First-principles data

| compound | system | functional | remark | result |
|---|---|---|---|---|
| amorphous indium-zinc oxide (5:1 In:Zn) | O atom (bonded to 3 In; 1.79 Å from the defect) at interstitial H (charge +1; as a hydroxyl; nearest metals Zn at 2.4 Å, In at 2.6 Å, In at 2.7 Å, In at 3.0 Å and In at 3.1 Å) | DFT-r2SCAN | not checked against measurements; a learned potential made the glass; without the cell's charged background, about 0.2 eV higher per unit of positive charge; with the core hole its sign may differ | initial-state O 1s binding energy relative to the average for oxygen in the defect-free film -0.15 eV; O 1s binding energy shift in the initial-state approximation, relative to the same atom without the defect 0.30 eV |
| amorphous indium-zinc oxide (1:1 In:Zn) | O atom (bonded to 2 In and 2 Zn; to 1 In and 3 Zn without the defect; 1.90 Å from the defect) at an O vacancy with one H 3.6 Å away (charge -1; as H on metal; the missing O was bonded to 1 In and 3 Zn; the metals nearest to the vacant site are In at 2.0 Å, Zn at 2.1 Å, In at 2.4 Å, In at 2.6 Å and Zn at 3.1 Å) | DFT-r2SCAN | not checked against measurements; a learned potential made the glass; it may ionize in a larger cell; metals trap two of the electrons, and in HSE06 such forms are almost never as stable as charge +1; without the cell's charged background, about 0.2 eV higher per unit of positive charge; with the core hole its sign may differ | initial-state O 1s binding energy relative to the average for oxygen in the defect-free film 0.02 eV; O 1s binding energy shift in the initial-state approximation, relative to the same atom without the defect -0.32 eV |
| amorphous gallium-zinc oxide (1:2 Ga:Zn) | O atom (bonded to 4 Zn; 3.63 Å from the defect) at interstitial H (charge -1; as a hydroxyl; nearest metals Ga at 2.4 Å, Ga at 2.6 Å, Zn at 2.6 Å, Zn at 2.8 Å and Zn at 3.0 Å) | DFT-r2SCAN | not checked against measurements; a learned potential made the glass; metals trap two of the electrons, and in HSE06 such forms are almost never as stable as charge +1; without the cell's charged background, about 0.2 eV higher per unit of positive charge; with the core hole its sign may differ | initial-state O 1s binding energy relative to the average for oxygen in the defect-free film 0.17 eV; O 1s binding energy shift in the initial-state approximation, relative to the same atom without the defect 0.18 eV |
| amorphous InGaZnO4 | O atom (bonded to 1 In, 1 Ga and 2 Zn; 2.88 Å from the defect) at an O vacancy holding one H (charge -1; as H on metal; the missing O was bonded to 1 In, 2 Ga and 1 Zn; nearest metals Zn at 1.9 Å, Ga at 1.9 Å, In at 2.5 Å, Ga at 2.9 Å and Ga at 3.1 Å) | DFT-r2SCAN | not checked against measurements; a learned potential made the glass; it may ionize in a larger cell; metals trap two of the electrons, and in HSE06 such forms are almost never as stable as charge +1; includes a lasting rearrangement of the glass; without the cell's charged background, about 0.2 eV higher per unit of positive charge; with the core hole its sign may differ | initial-state O 1s binding energy relative to the average for oxygen in the defect-free film 0.80 eV; O 1s binding energy shift in the initial-state approximation, relative to the same atom without the defect 0.21 eV |
| amorphous indium-zinc oxide (1:2 In:Zn) | O atom (bonded to 2 In and 1 Zn; to 2 In and 2 Zn without the defect; 2.44 Å from the defect) at an O vacancy (charge +2; the missing O was bonded to 2 In and 2 Zn; nearest metals Zn at 1.9 Å, In at 1.9 Å, Zn at 2.0 Å, In at 2.5 Å and Zn at 3.0 Å) | DFT-r2SCAN | not checked against measurements; a learned potential made the glass; without the cell's charged background, about 0.2 eV higher per unit of positive charge; with the core hole its sign may differ | initial-state O 1s binding energy relative to the average for oxygen in the defect-free film -0.42 eV; O 1s binding energy shift in the initial-state approximation, relative to the same atom without the defect -0.22 eV |
| amorphous indium-gallium oxide (2:1 In:Ga) | O atom (bonded to 2 In and 1 Ga; 3.76 Å from the defect) at interstitial H (charge -1; as H on metal; nearest metals In at 1.8 Å, In at 1.8 Å, Ga at 3.0 Å, Ga at 3.1 Å and In at 3.3 Å) | DFT-r2SCAN | not checked against measurements; a learned potential made the glass; usually not the lowest form at this charge; without the cell's charged background, about 0.2 eV higher per unit of positive charge; with the core hole its sign may differ | initial-state O 1s binding energy relative to the average for oxygen in the defect-free film -0.37 eV; O 1s binding energy shift in the initial-state approximation, relative to the same atom without the defect 0.03 eV |
| amorphous indium gallium zinc oxide with an atomic ratio of In:Ga:Zn = 2:2:1 | O atom (bonded to 3 In and 1 Ga; 3.31 Å from the defect) at interstitial H (charge -1; as a hydroxyl; nearest metals In at 2.6 Å, Ga at 2.7 Å, In at 2.8 Å, Ga at 2.8 Å and In at 2.8 Å) | DFT-r2SCAN | not checked against measurements; a learned potential made the glass; metals trap two of the electrons, and in HSE06 such forms are almost never as stable as charge +1; includes a lasting rearrangement of the glass; without the cell's charged background, about 0.2 eV higher per unit of positive charge; with the core hole its sign may differ | initial-state O 1s binding energy relative to the average for oxygen in the defect-free film 0.40 eV; O 1s binding energy shift in the initial-state approximation, relative to the same atom without the defect 0.12 eV |
| amorphous gallium-zinc oxide (1:5 Ga:Zn) | O atom (bonded to 4 Zn; 3.34 Å from the defect) at an O vacancy holding two H (charge 0; as two H on metals; the missing O was bonded to 1 Ga and 3 Zn; nearest metals Zn at 1.6 Å, Ga at 2.0 Å, Zn at 2.2 Å, Zn at 2.3 Å and Ga at 3.3 Å) | DFT-r2SCAN | not checked against measurements; a learned potential made the glass; with the core hole its sign may differ | initial-state O 1s binding energy relative to the average for oxygen in the defect-free film 0.43 eV; O 1s binding energy shift in the initial-state approximation, relative to the same atom without the defect -0.11 eV |
| amorphous indium gallium zinc oxide with an atomic ratio of In:Ga:Zn = 4:1:1 | O atom (bonded to 1 In, 1 Ga and 2 Zn; 3.27 Å from the defect) at an O vacancy (charge 0; the missing O was bonded to 3 In; nearest metals In at 1.7 Å, In at 2.1 Å, In at 2.5 Å, In at 3.1 Å and In at 3.1 Å) | DFT-r2SCAN | not checked against measurements; a learned potential made the glass; it may ionize in a larger cell; with the core hole its sign may differ | initial-state O 1s binding energy relative to the average for oxygen in the defect-free film 0.70 eV; O 1s binding energy shift in the initial-state approximation, relative to the same atom without the defect 0.02 eV |
| amorphous indium-gallium oxide (1:1 In:Ga) | O atom (bonded to 1 In and 2 Ga; 3.41 Å from the defect) at an O vacancy with one H 2.1 Å away (charge -1; as H on metal; the missing O was bonded to 1 In and 2 Ga; the metals nearest to the vacant site are Ga at 1.4 Å, In at 1.7 Å, Ga at 2.5 Å, Ga at 3.4 Å and Ga at 3.4 Å) | DFT-r2SCAN | not checked against measurements; a learned potential made the glass; the structure isn't a minimum in HSE06; metals trap two of the electrons, and in HSE06 such forms are almost never as stable as charge +1; without the cell's charged background, about 0.2 eV higher per unit of positive charge; with the core hole its sign may differ | initial-state O 1s binding energy relative to the average for oxygen in the defect-free film -0.25 eV; O 1s binding energy shift in the initial-state approximation, relative to the same atom without the defect -0.16 eV |
| amorphous indium gallium zinc oxide with an atomic ratio of In:Ga:Zn = 3:2:1 | O atom (bonded to 4 In; 3.53 Å from the defect) at an O vacancy (charge 0; the missing O was bonded to 2 In and 1 Ga; nearest metals In at 1.7 Å, In at 1.9 Å, Ga at 2.6 Å, Ga at 3.1 Å and Ga at 3.4 Å) | DFT-r2SCAN | not checked against measurements; a learned potential made the glass; with the core hole its sign may differ | initial-state O 1s binding energy relative to the average for oxygen in the defect-free film -0.26 eV; O 1s binding energy shift in the initial-state approximation, relative to the same atom without the defect -0.25 eV |
| amorphous In-Ga oxide (In:Ga = 3:1) | O atom (bonded to 4 In; 2.45 Å from the defect) at interstitial H (charge +1; as a hydroxyl; nearest metals Ga at 2.2 Å, In at 2.6 Å, In at 2.6 Å, In at 2.7 Å and In at 2.7 Å) | DFT-r2SCAN | not checked against measurements; a learned potential made the glass; without the cell's charged background, about 0.2 eV higher per unit of positive charge; with the core hole its sign may differ | initial-state O 1s binding energy relative to the average for oxygen in the defect-free film 0.37 eV; O 1s binding energy shift in the initial-state approximation, relative to the same atom without the defect 0.21 eV |
| amorphous In-Ga-Zn oxide (In:Ga:Zn = 1:4:1) | O atom (bonded to 2 Ga and 1 Zn; to 2 Ga and 2 Zn without the defect; 2.22 Å from the defect) at an O vacancy (charge +2; the missing O was bonded to 2 Ga and 1 Zn; nearest metals Ga at 2.2 Å, Zn at 2.5 Å, Ga at 2.9 Å, Ga at 3.0 Å and Ga at 3.2 Å) | DFT-r2SCAN | not checked against measurements; a learned potential made the glass; includes a lasting rearrangement of the glass; without the cell's charged background, about 0.2 eV higher per unit of positive charge; with the core hole its sign may differ | initial-state O 1s binding energy relative to the average for oxygen in the defect-free film 0.68 eV; O 1s binding energy shift in the initial-state approximation, relative to the same atom without the defect 0.32 eV |
| amorphous indium gallium zinc oxide with an atomic ratio of In:Ga:Zn = 2:1:3 | O atom (bonded to 1 In, 1 Ga and 2 Zn; 2.90 Å from the defect) at an O vacancy holding one H (charge -1; as H on metal; the missing O was bonded to 3 In and 1 Zn; nearest metals In at 2.0 Å, Zn at 2.4 Å, In at 2.4 Å, In at 2.5 Å and Zn at 2.9 Å) | DFT-r2SCAN | not checked against measurements; a learned potential made the glass; metals trap two of the electrons, and in HSE06 such forms are almost never as stable as charge +1; includes a lasting rearrangement of the glass; without the cell's charged background, about 0.2 eV higher per unit of positive charge; with the core hole its sign may differ | initial-state O 1s binding energy relative to the average for oxygen in the defect-free film 0.54 eV; O 1s binding energy shift in the initial-state approximation, relative to the same atom without the defect -0.18 eV |
| amorphous indium gallium zinc oxide with an atomic ratio of In:Ga:Zn = 1:1:2 | O atom (bonded to 1 In, 1 Ga and 2 Zn; 2.93 Å from the defect) at interstitial H (charge +1; as a hydroxyl; nearest metals Zn at 2.4 Å, In at 2.6 Å, In at 2.7 Å, Zn at 2.9 Å and Zn at 3.0 Å) | DFT-r2SCAN | not checked against measurements; a learned potential made the glass; without the cell's charged background, about 0.2 eV higher per unit of positive charge; with the core hole its sign may differ | initial-state O 1s binding energy relative to the average for oxygen in the defect-free film -0.33 eV; O 1s binding energy shift in the initial-state approximation, relative to the same atom without the defect 0.06 eV |
| amorphous In-Ga-Zn oxide (In:Ga:Zn = 1:3:2) | O atom (bonded to 1 In, 1 Ga and 1 Zn; 3.51 Å from the defect) at an O vacancy (charge +2; the missing O was bonded to 1 In, 1 Ga and 2 Zn; nearest metals Ga at 2.0 Å, Zn at 2.1 Å, Zn at 2.5 Å, In at 2.7 Å and Ga at 3.5 Å) | DFT-r2SCAN | not checked against measurements; a learned potential made the glass; includes a lasting rearrangement of the glass; without the cell's charged background, about 0.2 eV higher per unit of positive charge; with the core hole its sign may differ | initial-state O 1s binding energy relative to the average for oxygen in the defect-free film -0.59 eV; O 1s binding energy shift in the initial-state approximation, relative to the same atom without the defect -0.10 eV |
| amorphous indium gallium zinc oxide with an atomic ratio of In:Ga:Zn = 2:1:1 | O atom (bonded to 3 In; 3.59 Å from the defect) at two interstitial H from a split H2 (charge 0; as one H on metal and a hydroxyl; the metals nearest to either H are In at 1.7 Å, Zn at 2.5 Å, Ga at 2.6 Å, In at 2.6 Å and Ga at 3.0 Å) | DFT-r2SCAN | not checked against measurements; a learned potential made the glass; the structure isn't a minimum in HSE06; with the core hole its sign may differ | initial-state O 1s binding energy relative to the average for oxygen in the defect-free film -0.63 eV; O 1s binding energy shift in the initial-state approximation, relative to the same atom without the defect 0.04 eV |
| amorphous indium-zinc oxide (1:5 In:Zn) | O atom (bonded to 1 In and 3 Zn; 3.44 Å from the defect) at an O vacancy with one H 2.7 Å away (charge -1; as H on metal; the missing O was bonded to 4 Zn; the metals nearest to the vacant site are Zn at 1.6 Å, Zn at 1.7 Å, Zn at 1.7 Å, Zn at 2.8 Å and Zn at 3.1 Å) | DFT-r2SCAN | not checked against measurements; a learned potential made the glass; metals trap two of the electrons, and in HSE06 such forms are almost never as stable as charge +1; without the cell's charged background, about 0.2 eV higher per unit of positive charge; with the core hole its sign may differ | initial-state O 1s binding energy relative to the average for oxygen in the defect-free film -0.08 eV; O 1s binding energy shift in the initial-state approximation, relative to the same atom without the defect -0.03 eV |
| amorphous indium-zinc oxide (1:3 In:Zn) | O atom (bonded to 4 Zn; 2.48 Å from the defect) at two interstitial H from a split H2 (charge 0; as one H on metal and a hydroxyl; the metals nearest to either H are Zn at 1.6 Å, Zn at 2.3 Å, Zn at 2.4 Å, Zn at 2.4 Å and Zn at 2.6 Å) | DFT-r2SCAN | not checked against measurements; a learned potential made the glass; with the core hole its sign may differ | initial-state O 1s binding energy relative to the average for oxygen in the defect-free film -0.11 eV; O 1s binding energy shift in the initial-state approximation, relative to the same atom without the defect -0.68 eV |
| non-crystalline Ga2O3 | O atom (bonded to 4 Ga; 3.58 Å from the defect) at an O vacancy (charge +2; the missing O was bonded to 3 Ga; nearest metals Ga at 1.7 Å, Ga at 2.0 Å, Ga at 2.8 Å, Ga at 3.3 Å and Ga at 3.3 Å) | DFT-r2SCAN | not checked against measurements; a learned potential made the glass; includes a lasting rearrangement of the glass; without the cell's charged background, about 0.2 eV higher per unit of positive charge; with the core hole its sign may differ | initial-state O 1s binding energy relative to the average for oxygen in the defect-free film 0.52 eV; O 1s binding energy shift in the initial-state approximation, relative to the same atom without the defect 0.22 eV |
| amorphous In-Ga oxide (In:Ga = 1:2) | O atom (bonded to 1 In and 2 Ga; to 1 In and 3 Ga without the defect; 1.79 Å from the defect) at an O vacancy (charge +2; the missing O was bonded to 3 Ga; nearest metals Ga at 1.8 Å, Ga at 2.1 Å, Ga at 2.8 Å, In at 3.1 Å and Ga at 3.5 Å) | DFT-r2SCAN | not checked against measurements; a learned potential made the glass; without the cell's charged background, about 0.2 eV higher per unit of positive charge; with the core hole its sign may differ | initial-state O 1s binding energy relative to the average for oxygen in the defect-free film 0.30 eV; O 1s binding energy shift in the initial-state approximation, relative to the same atom without the defect 0.13 eV |
| amorphous In-Zn oxide (In:Zn = 2:1) | O atom (bonded to 4 In; 3.86 Å from the defect) at interstitial H (charge -1; as a hydroxyl; nearest metals Zn at 2.4 Å, In at 2.6 Å, In at 2.7 Å, Zn at 2.8 Å and In at 2.9 Å) | DFT-r2SCAN | not checked against measurements; a learned potential made the glass; it may ionize in a larger cell; metals trap two of the electrons, and in HSE06 such forms are almost never as stable as charge +1; includes a lasting rearrangement of the glass; without the cell's charged background, about 0.2 eV higher per unit of positive charge; with the core hole its sign may differ | initial-state O 1s binding energy relative to the average for oxygen in the defect-free film -0.33 eV; O 1s binding energy shift in the initial-state approximation, relative to the same atom without the defect 0.20 eV |
| amorphous gallium-zinc oxide (2:1 Ga:Zn) | O atom (neighbours Ga at 1.84 Å (which has 4 O), Ga at 1.86 Å (4 O), Ga at 1.89 Å (5 O)), no defects, quench #3 | DFT-r2SCAN | not checked against measurements; a learned potential made the glass | initial-state O 1s binding energy relative to the average for oxygen in the defect-free film 0.25 eV |
| amorphous indium gallium zinc oxide with an atomic ratio of In:Ga:Zn = 1:3:6 | O atom (bonded to 2 Ga and 1 Zn; 2.48 Å from the defect) at an O vacancy (charge 0; the missing O was bonded to 1 Ga and 3 Zn; nearest metals Ga at 1.4 Å, Zn at 1.7 Å, Zn at 1.8 Å, Zn at 2.5 Å and Zn at 3.5 Å) | DFT-r2SCAN | not checked against measurements; a learned potential made the glass; with the core hole its sign may differ | initial-state O 1s binding energy relative to the average for oxygen in the defect-free film -0.53 eV; O 1s binding energy shift in the initial-state approximation, relative to the same atom without the defect -0.34 eV |
| amorphous indium gallium zinc oxide with an atomic ratio of In:Ga:Zn = 10:1:1 | O atom (bonded to 3 In and 1 Zn; 3.85 Å from the defect) at interstitial H (charge -1; as H on metal; nearest metals In at 1.7 Å, In at 2.0 Å, In at 3.1 Å, In at 3.5 Å and Ga at 3.7 Å) | DFT-r2SCAN | not checked against measurements; a learned potential made the glass; usually not the lowest form at this charge; without the cell's charged background, about 0.2 eV higher per unit of positive charge; with the core hole its sign may differ | initial-state O 1s binding energy relative to the average for oxygen in the defect-free film 0.28 eV; O 1s binding energy shift in the initial-state approximation, relative to the same atom without the defect -0.02 eV |
| amorphous gallium-zinc oxide (1:1 Ga:Zn) | O atom (bonded to 2 Ga and 1 Zn; 3.97 Å from the defect) at an O vacancy (charge +2; the missing O was bonded to 3 Ga; nearest metals Ga at 1.8 Å, Ga at 1.8 Å, Ga at 2.3 Å, Zn at 3.3 Å and Zn at 3.4 Å) | DFT-r2SCAN | not checked against measurements; a learned potential made the glass; includes a lasting rearrangement of the glass; without the cell's charged background, about 0.2 eV higher per unit of positive charge; with the core hole its sign may differ | initial-state O 1s binding energy relative to the average for oxygen in the defect-free film -0.48 eV; O 1s binding energy shift in the initial-state approximation, relative to the same atom without the defect -0.12 eV |
| amorphous indium gallium zinc oxide with an atomic ratio of In:Ga:Zn = 2:1:2 | O atom (bonded to 2 In and 1 Zn; 2.71 Å from the defect) at an O vacancy (charge 0; the missing O was bonded to 3 In and 1 Zn; nearest metals In at 1.7 Å, Zn at 1.8 Å, In at 2.1 Å, In at 2.6 Å and Zn at 3.5 Å) | DFT-r2SCAN | not checked against measurements; a learned potential made the glass; with the core hole its sign may differ | initial-state O 1s binding energy relative to the average for oxygen in the defect-free film 0.14 eV; O 1s binding energy shift in the initial-state approximation, relative to the same atom without the defect 0.30 eV |
| amorphous indium-gallium oxide (1:5 In:Ga) | O atom (bonded to 3 Ga; 3.30 Å from the defect) at an O vacancy holding one H (charge +1; as H on metal; the missing O was bonded to 1 In and 2 Ga; nearest metals Ga at 2.0 Å, In at 2.1 Å, Ga at 3.0 Å, Ga at 3.1 Å and Ga at 3.6 Å) | DFT-r2SCAN | not checked against measurements; a learned potential made the glass; without the cell's charged background, about 0.2 eV higher per unit of positive charge; with the core hole its sign may differ | initial-state O 1s binding energy relative to the average for oxygen in the defect-free film 0.06 eV; O 1s binding energy shift in the initial-state approximation, relative to the same atom without the defect -0.40 eV |
| amorphous In-Ga-Zn oxide (In:Ga:Zn = 1:1:4) | O atom (bonded to 4 Zn; 3.42 Å from the defect) at interstitial H (charge -1; as a hydroxyl; nearest metals Zn at 2.5 Å, Zn at 2.5 Å, Zn at 2.5 Å, Zn at 2.8 Å and Ga at 3.2 Å) | DFT-r2SCAN | not checked against measurements; a learned potential made the glass; it may ionize in a larger cell; metals trap two of the electrons, and in HSE06 such forms are almost never as stable as charge +1; without the cell's charged background, about 0.2 eV higher per unit of positive charge; with the core hole its sign may differ | initial-state O 1s binding energy relative to the average for oxygen in the defect-free film -0.41 eV; O 1s binding energy shift in the initial-state approximation, relative to the same atom without the defect 0.05 eV |
| amorphous indium gallium zinc oxide with an atomic ratio of In:Ga:Zn = 5:1:6 | O atom (bonded to 1 In and 2 Zn; to 2 In and 2 Zn without the defect; 3.49 Å from the defect) at an O vacancy with one H 3.2 Å away (charge -1; as H on metal; the missing O was bonded to 1 In, 1 Ga and 1 Zn; the metals nearest to the vacant site are In at 1.7 Å, In at 2.0 Å, In at 2.3 Å, Zn at 2.3 Å and Zn at 3.7 Å) | DFT-r2SCAN | not checked against measurements; a learned potential made the glass; the structure isn't a minimum in HSE06; metals trap two of the electrons, and in HSE06 such forms are almost never as stable as charge +1; without the cell's charged background, about 0.2 eV higher per unit of positive charge; with the core hole its sign may differ | initial-state O 1s binding energy relative to the average for oxygen in the defect-free film 0.08 eV; O 1s binding energy shift in the initial-state approximation, relative to the same atom without the defect -0.35 eV |
| amorphous In-Ga-Zn oxide (In:Ga:Zn = 5:1:3) | O atom (neighbours Ga at 1.82 Å (which has 4 O), Zn at 1.99 Å (4 O), In at 2.10 Å (5 O); 2.57 Å from the defect) at an O vacancy (charge +2; the missing O was bonded to 2 In and 1 Ga; nearest metals In at 1.4 Å, In at 2.5 Å, Zn at 2.9 Å, Ga at 3.0 Å and Zn at 3.3 Å) | DFT-r2SCAN | not checked against measurements; a learned potential made the glass; includes a lasting rearrangement of the glass; without the cell's charged background, about 0.2 eV higher per unit of positive charge; with the core hole its sign may differ | initial-state O 1s binding energy relative to the average for oxygen in the defect-free film 0.07 eV; O 1s binding energy shift in the initial-state approximation, relative to the same atom without the defect 0.57 eV |
| amorphous gallium-zinc oxide (5:1 Ga:Zn) | O atom (bonded to 2 Ga and 1 Zn; 2.89 Å from the defect) at an O vacancy (charge +2; the missing O was bonded to 3 Ga; nearest metals Ga at 2.0 Å, Ga at 2.1 Å, Ga at 2.7 Å, Ga at 2.9 Å and Ga at 3.3 Å) | DFT-r2SCAN | not checked against measurements; a learned potential made the glass; includes a lasting rearrangement of the glass; without the cell's charged background, about 0.2 eV higher per unit of positive charge; with the core hole its sign may differ | initial-state O 1s binding energy relative to the average for oxygen in the defect-free film 0.36 eV; O 1s binding energy shift in the initial-state approximation, relative to the same atom without the defect 0.45 eV |